First-principles data

| crystal | symmetry | case | theory | remark | result |
|---|---|---|---|---|---|
| a-Al₂O₃ on a-SiO₂ | - | O atom (bonded to 3 Si at 1.70 to 1.81 Å; 3.6 Å from the defect's centre; 3.6 Å into the amorphous SiO2 from the interface) at an O vacancy (charge +2; 2.9 Å into the amorphous SiO2 from the interface) in a stack | HSE06 ΔSCF | atoms' shifts narrowly missed their lab check; one small model of the interface | O 1s core-level shift relative to the same atom in the defect-free structure 3.41 eV |
| a layer of atomic O on the Cu(100) surface | - | 5.1 O atoms/nm² | BEEF-vdW on rescaled rev-vdW-DF2 geometries | the same calculation in rev-vdW-DF2 missed its lab check on pure metals | mean adsorption energy per adsorbed O atom with respect to gaseous H₂O minus H₂, negative = exothermic 0.56 eV |
| tetragonal titanium trialuminide | I4/mmm | Y substituting for Al (Y_Al), most favorable crystallographically distinct site, rich conditions limited only by the pure elements or spontaneous vacancies, no other intermetallics or compounds included | DFT-r2SCAN | not checked against measurements | heat of solution of bulk yttrium at the Ti-rich limit 0.91 eV; heat of solution of bulk yttrium at the Al-rich limit 1.49 eV |
| bare MgO (100) substrate | - | surface O atom (bonded to 4 Mg, and to Sn of the adsorbate; 0.4 Å above the adsorbate-free surface's top heavy atom) beside intact adsorbed Sn(NMe2)4, θ = 0.71 nm⁻² | r²SCAN ΔSCF on r²SCAN+rVV10 geometries | its lab check passed, but had no case like this | O 1s binding energy (referenced to the vacuum level of the adsorbate-free surface, calibrated to one measured line) 534.11 eV; ΔBE(O 1s) vs. the substrate peak 0.24 eV; ΔBE_initial(O 1s) vs. substrate peak 0.91 eV; screening component of the substrate-referenced oxygen 1s binding-energy shift -0.67 eV |